{"formula": "Pb2YFe3O8", "sg": "P4/mmm", "xc": "DFT (r2SCAN)", "net moment [μB/atom]": 1.04}
{"formula": "trigonal VPt3Se4Te4", "sg": "P3m1, #156", "case": "ferromagnetic configuration", "xc": "HSE06+D3(BJ)", "net moment [μB/atom]": 0.14}
{"formula": "Tm3PbB", "sg": "Pm-3m", "xc": "DFT (PBEsol)", "net moment [μB/atom]": 0.95}
{"formula": "MnNi4Au", "sg": "P-1", "case": "on the lattice of MnPd4Au", "xc": "HSE03", "net moment [μB/atom]": 0.55}
{"formula": "rhombohedral Mo3Co2Cu3", "sg": "R32, #155", "case": "keeping the Mo3Ir2Cu3 lattice", "xc": "hybrid DFT (HSE06)", "net moment [μB/atom]": 0.34}
{"formula": "hexagonal MnFe6Ge6", "sg": "P6/mmm, #191", "case": "uniaxially strained by +2% along [11-20]", "xc": "N12", "net moment [μB/atom]": 1.07}
{"formula": "tetragonal Fe2InSe2", "sg": "I4/mmm, #139", "xc": "r²SCAN-L", "net moment [μB/atom]": 1.14}
{"formula": "tetragonal MnReIr8", "sg": "P4/m, #83", "case": "↑↑↓ spin order", "xc": "hybrid DFT (HSE06)", "net moment [μB/atom]": 0.12}
{"formula": "Fe4CoNi2", "sg": "Fmm2", "case": "+3% biaxial strain in the (001) plane", "xc": "DFT (r2SCAN)", "net moment [μB/atom]": 2.04}
{"formula": "CrMoO6", "sg": "P4/mmm", "case": "on the lattice of WMoO6", "xc": "DFT (PBEsol)", "net moment [μB/atom]": 0.04}
{"formula": "tetragonal CrHfF6", "sg": "I4/mmm, #139", "case": "alternating spin-up and spin-down (001) planes", "xc": "SCAN+rVV10", "net moment [μB/atom]": 0.00}
{"formula": "tetragonal O (oxygen)", "sg": "P41212, #92", "xc": "DD-RSH-CAM", "net moment [μB/atom]": 1.00}